Simulation summary

The Y<sub>Zr</sub>–Ta<sub>Hf</sub> pair in ordered Hf<sub>0.5</sub>Zr<sub>0.5</sub>O<sub>2</sub> in Pc (polar orthorhombic phase, Hf and Zr in alternate (001) planes, charge +1, spin 1/2, about C1 symmetry, nucleus: Hf with 7 O at 2.05 to 2.21 Å, 2.16 Å from the atom with the most spin) was studied in HSE06 hybrid DFT (remark: a lower, rearranged state exists; the isotropic part lacks core polarization), where its smallest-magnitude principal value of the ¹⁷⁷Hf hyperfine tensor equals -19.2 MHz, its ¹⁷⁷Hf principal hyperfine coupling constant (middle by magnitude) equals -20.6 MHz and its ¹⁷⁷Hf HFC principal value A<sub>ii</sub> (greatest in magnitude) equals -21.9 MHz.
A surface O atom (bonded to 3 Al, and to Ti of the adsorbate; 1.8 Å below the adsorbate-free surface's top heavy atom) beside intact adsorbed Ti(OiPr)4 on a-Al<sub>2</sub>O<sub>3</sub> (7.2 OH/nm²) (areal coverage of 0.45 per square nanometer) was studied in r²SCAN on r²SCAN+rVV10 geometries (remark: one small patch, and a learned potential made the glass; the surface is metastable, as it has a lower form; a bond of the surface opens), where its net Bader charge of the oxygen atom in the ground state equals -1.62 e and its final-state Bader charge of O, including the core-hole charge equals -0.94 e.
Within r2SCAN meta-GGA, an O atom (bonded to 2 Ga and 2 Zn; 2.49 Å from the defect) at an O vacancy holding one H (charge -1; as H on metal; the missing O was bonded to 1 Ga and 3 Zn; nearest metals Ga at 1.7 Å, Zn at 1.9 Å, Zn at 2.1 Å, Zn at 2.3 Å and Ga at 3.5 Å) in a-Ga-Zn-O (cation ratio Ga:Zn = 1:2) (remark: such values missed their lab check; a learned potential made the glass; metals trap two of the electrons, and in HSE06 such forms are almost never as stable as charge +1; the sign means little, as η is near 1) is found to have a ¹⁷O quadrupole coupling C_Q (eQV_zz/h) of -2.14 MHz and a quadrupolar asymmetry parameter η<sub>Q</sub> of 0.99.
Within r²SCAN on HSE06 geometries, the Y<sub>Ge</sub> defect in α-quartz germanium(IV) oxide (charge +1, spin 1, about C1 symmetry, nucleus: Y with 7 O at 2.01 to 2.87 Å, part of the defect, 3.27 Å from the atom with the most spin) (remark: a lower, rearranged state exists; the ground state is unsure) is found to have a net spin within the atom's Voronoi cell of -0.010 electrons.
The reaction O-H* + (O)2Zr(NEtMe)2* → (O)3Zr(NEtMe)* + HNEtMe (later ligand exchange; following O-H* + Zr(NEtMe)4 → O-Zr(NEtMe)3* + HNEtMe and then O-H* + O-Zr(NEtMe)3* → (O)2Zr(NEtMe)2* + HNEtMe; the grafted Zr is bonded to four O of the surface) on monoclinic ZrO<sub>2</sub>(-111) bearing 4.5 bridging OH per nm² (hydroxylated) (A<sub>cell</sub> = 1.33 nm²) was studied in transition-state theory on RPBE//r²SCAN+rVV10 (remark: r2SCAN+rVV10 missed its lab check on barriers; may be largely strain; the products lie above the transition state), where its lg(k/s⁻¹) from an intermediate at 100 °C equals 3.7, its lg(k/s⁻¹) from an intermediate at 200 °C equals 5.5, its lg(k/s⁻¹) from an intermediate at 300 °C equals 6.8 and its lg(k/s⁻¹) from an intermediate at 400 °C equals 7.6.
Within r2SCAN meta-GGA, an O atom (bonded to 2 Ga and 1 Zn; 3.38 Å from the defect) at interstitial H (charge -1; as H on metal; nearest metals Zn at 1.7 Å, Zn at 1.7 Å, Zn at 2.8 Å, Zn at 3.1 Å and Ga at 3.2 Å) in amorphous Ga-Zn oxide (Ga:Zn = 1:1) (remark: such values missed their lab check; a learned potential made the glass; usually not the lowest form at this charge) is found to have a ¹⁷O quadrupole coupling C_Q (eQV_zz/h) of 5.48 MHz and a quadrupolar asymmetry parameter η<sub>Q</sub> of 0.65.
Within transition-state theory on RPBE//r²SCAN+rVV10, the reaction O-Co(C5H5)* + HCOOH → O-Co(O2CH)* + CpH (co-reactant's ligand exchange; following O-H* + CoCp2 → O-Co(C5H5)* + CpH; the grafted Co is bonded to one O and one OH of the surface) on α-cristobalite SiO<sub>2</sub>(101) with single silanols (one OH per surface Si) at 4.9 per nm² (in-plane supercell area 1.63 nm²) (remark: r2SCAN+rVV10 missed its lab check on barriers; a lower path may exist; a spin crossing wasn't calculated; its electronic state is in doubt; the reference surface isn't in its lowest form) is found to have a log₁₀ of the rate of crossing the barrier from the gas, per free site, in s⁻¹, at p = 1 Torr and T = 100 °C of -3.4, a log₁₀ of the rate of crossing the barrier from the gas, per free site, in s⁻¹, at p = 1 Torr and T = 200 °C of -2.5, a log₁₀ of the rate of crossing the barrier from the gas, per free site, in s⁻¹, at p = 1 Torr and T = 300 °C of -1.8, a log₁₀ of the rate of crossing the barrier from the gas, per free site, in s⁻¹, at p = 1 Torr and T = 400 °C of -1.3, a log10 of the rate constant in s⁻¹ from the adsorbed state at 100 °C of 3.7 and a log10 of the rate constant in s⁻¹ from the adsorbed state at 200 °C of 5.8.
the reaction CH3OH* → CH3O* + H* on Rh(211) precovered with 1.7 (MeCp) per nm² (1.78 nm² cell) was studied in RPBE//rev-vdW-DF2 (remark: the layer has a lower arrangement that the search missed), where its activation energy from the adsorbed reactant equals 0.72 eV and its reverse barrier referenced to the products adsorbed separately equals 1.16 eV.
The Mg<sub>C</sub>–Ge<sub>C</sub> pair in carbon in Fd-3m (net magnetization 1 μB (q = -1), 0 μB (q = -2)) was studied in r2SCAN meta-GGA (remark: it has rearranged away from the named sites; the pair isn't bound at some charges; one charge would lose its carrier to a band; such values missed their lab check), where its luminescence band width at 0 K for capture of a hole by the defect with charge -2 equals 0.32 eV.
An O atom (bonded to 1 Ga and 3 Zn at 1.82 to 2.11 Å) in amorphous Ga-Zn oxide (Ga:Zn = 1:5) (defect-free, quenched sample 6) was studied in LAK on r²SCAN geometries (remark: such values missed their lab check; a learned potential made the glass), where its ¹⁷O quadrupole coupling C_Q (eQV_zz/h) equals 2.25 MHz.
the aqueous species Sn(C<sub>2</sub>H<sub>8</sub>N<sub>2</sub>)(OH)⁺ (distorted trigonal pyramidal, singlet, ligand bound by 2 amine N; ligand, in any protonation state: ethylenediamine) was studied in ωB97M-V/SMD//B3LYP-D4 with no outer waters, where its lowest Sn–N_amine Wiberg bond index equals 0.43, its max. Wiberg bond order Sn···N (ligand amine) equals 0.44 and its WBI(Sn–OH) equals 0.66.
Within r²SCAN+rVV10, HfO<sub>2</sub> in the antipolar Pbca structure, dual-substituted on the cation sublattice with 3.12% Y and 3.12% V (no applied stress, one SQS realization with cell contents Hf<sub>30</sub>YVO<sub>64</sub>) is found to have a Bader charge of Y (average) of 2.25 e, a Bader charge of Hf (average) of 2.73 e, a Bader charge of V (average) of 2.34 e and a Bader charge of O (average) of -1.35 e.
Within r2SCAN meta-GGA, ruthenium monosilicide in Pm-3m ((110)[001] shear at a constant hydrostatic pressure of 4 GPa, other stress components relaxed, stress and strain relative to the hydrostatic state) (remark: past the first instability in r2SCAN) is found to have a strain perpendicular to the slip plane at a shear strain of 14% of 2.0 %, a strain perpendicular to the slip plane at a shear strain of 17.5% of 3.2 %, a strain perpendicular to the slip plane at a shear strain of 21% of 4.5 %, a strain perpendicular to the slip plane at a shear strain of 24.5% of 5.9 %, a strain perpendicular to the slip plane at a shear strain of 28% of 7.3 % and a strain perpendicular to the slip plane at a shear strain of 31.5% of 8.6 %.
Within r2SCAN meta-GGA, calcium–silicon divacancy in calcium disilicide in R-3m (remark: not checked against measurements; uses lower magnetic states in which it wasn't relaxed; the path runs obliquely to this direction) is found to have a migration volume in the basal plane of 2.4 Å³, a harmonic TST attempt frequency (Vineyard) for basal-plane hops of 3.2 THz and an absolute value of the imaginary vibrational frequency at the transition state for diffusion within the basal plane of 1.0 THz.
Within transition-state theory on rev-vdW-DF2 with r²SCAN+rVV10's prefactor, a single Ru adatom on monolayer h-BN under 3% of biaxial tension (remark: the same calculation in r2SCAN+rVV10 missed its lab check on barriers) is found to have a site-to-site jump frequency per path along the easiest direction at 25 °C of 200000 s⁻¹, a site-to-site jump frequency per path along the easiest direction at 100 °C of 5.5e+06 s⁻¹, a site-to-site jump frequency per path along the easiest direction at 250 °C of 2.5e+08 s⁻¹ and a site-to-site jump frequency per path along the easiest direction at 400 °C of 2e+09 s⁻¹.
Within ωB97X-D3(BJ), the homogeneous gas reaction in which WHBr<sub>4</sub> and BH<sub>3</sub> swap ligands to yield WH<sub>2</sub>Br<sub>3</sub> and BH<sub>2</sub>Br is found to have a new W–H bond length in the first product of 1.66 Å, a W-H Mayer BO (bond formed, product 1) of 0.92, a Hirshfeld charge q(W) in the first product of 0.35 e, a length of the new boron–bromine bond in the second reaction product of 1.89 Å, a Mayer bond order of the new B-Br bond in the second product of 1.34 and a B Hirshfeld charge (product 2) of 0.15 e.
Within PBEsol on HSE06 geometries, the Sn<sub>Ga</sub>–Fe<sub>Ga</sub> pair in wurtzite gallium mononitride (net charge 0, S = 2 spin state, roughly Cs-symmetric) is found to have a total iron spin population of 3.42 electrons, a total gallium spin population of 0.11 electrons, a total nitrogen spin population of 0.47 electrons and a total tin spin population of 0.00 electrons.
A Si atom (in Cl3Si; bonded to 3 Cl, and to Al of the surface) of the adsorbed product of the step SiCl4 → SiCl3* + Cl* on uncovered (111) face of aluminum (areal coverage of 0.91 per square nanometer) was studied in RPBE ΔSCF on r²SCAN+rVV10 geometries (remark: not checked against measurements; the product may have lower forms), where its E<sub>B</sub>(Si 2p3/2) + Φ(adsorbate-free surface) − E<sub>B</sub>(Si 2p3/2 of Si bonded to 4 Cl in gas-phase SiCl<sub>4</sub>) equals -4.49 eV.
A C atom (bonded to H and 2 C) of intact adsorbed CpH on bare NiSi(010), in the setting Pnma, whose b is the shortest axis (coverage 0.89 per nm²) was studied in RPBE ΔSCF on r²SCAN+rVV10 geometries (remark: its lab check passed, but had no case like this; the thin slab distorts; the surface is metastable, as it has a lower form), where its C 1s core-level binding energy (CLBE, Fermi-level reference, aligned to one measured peak) equals 283.99 eV.
Within HSE06 hybrid DFT, the Ga<sub>In</sub>–Al<sub>In</sub> pair in bixbyite diindium trioxide in Ia-3 (charge +1, spin 1/2, on the In site with 6 O at a mean 2.18 Å and the In site with 6 O at a mean 2.19 Å, about C1 symmetry, nucleus: Al with 6 O at 1.91 to 2.05 Å, part of the defect, 1.96 Å from the atom with the most spin) (remark: the isotropic part lacks core polarization) is found to have a smallest-magnitude principal value of the ²⁷Al hyperfine tensor of -19.8 MHz, an intermediate-magnitude principal value of the ²⁷Al hyperfine tensor of -22.6 MHz and an aluminum-27 A-tensor principal value with the largest magnitude of -23.1 MHz.
Within RPBE at r²SCAN's lattice, the H<sub>i</sub>–Ti<sub>Ga</sub> pair in monoclinic gallium sesquioxide (charge +1, at a 6-fold site of Ga, C1 symmetry, local vibrational mode: the 2nd highest of 2, a bend or wag of H across its bond to O) is found to have a harmonic vibrational wavenumber of 1167 cm^-1.
an intermediate of the gas-phase ligand exchange Pt(CH3)2(cod) + AlH(CH3)2 → PtH(CH3)(cod) + Al(CH3)3 (singlet, with both the old and the new bonds; cod: 1,5-cyclooctadiene) was studied in ωB97X-D3(BJ), where its Pt–C distance (bond broken in the reaction) equals 2.37 Å, its Mayer bond index of the Pt-C bond that the reaction cleaves equals 0.49, its Al–H distance (bond broken in the reaction) equals 1.82 Å, its Mayer bond index of the Al-H bond that the reaction cleaves equals 0.45, its Pt-H bond distance (bond that forms during the reaction) equals 1.73 Å and its Mayer bond order of the Pt–H bond formed in the reaction equals 0.44.
An ordered monolayer of the carboxylic acid C11H5F17O2 (R-COOH → RCOO* + ½ H2, R = 1H,1H,2H,2H-perfluorodecyl) on clean Cu(110) single-crystal surface was studied in r²SCAN+rVV10 on rev-vdW-DF2 geometries (remark: this kind of calculation missed its lab check), where its energetically most favorable coverage on a per-molecule basis (out of 2.79, 3.19 and 3.72) equals 2.79 molecules/nm².
Within r²SCAN with half a core hole, the O atom (of those within 4 Å) whose 1s level changes most at an O vacancy (charge 0) in a-In-Zn-O (cation ratio In:Zn = 1:2) (remark: such values missed their lab check; a learned potential made the glass; some sites may ionize in a larger cell; some sites aren't minima in HSE06; some sites include a lasting rearrangement of the glass) is found to have a site-averaged O K-edge XANES onset energy (26 sites, 0.25 Mb cross-section criterion, 1 eV broadening, energy scale aligned with the measured ZnO peak) of 531.22 eV, a lower end of the range of oxygen K-edge onsets across 26 sites (defined at 0.25 Mb, 1 eV spectral broadening, energy axis calibrated with the measured ZnO peak) of 530.71 eV, a max E<sub>onset</sub> of the O K edge (26 sites, σ<sub>abs</sub> = 0.25 Mb, broadening 1 eV, aligned to exp. ZnO peak) of 532.00 eV, a site-to-site variation in the oxygen K-edge onset (1σ, 26 sites) of 0.38 eV, an O K-edge absorption onset averaged over the 8 sites bonded to 2 In and 2 Zn (0.25 Mb threshold, 1 eV broadening, calibrated to the measured ZnO peak) of 531.02 eV and an O K-edge absorption onset averaged over the 3 sites bonded to 1 In and 2 Zn (0.25 Mb threshold, 1 eV broadening, calibrated to the measured ZnO peak) of 531.11 eV.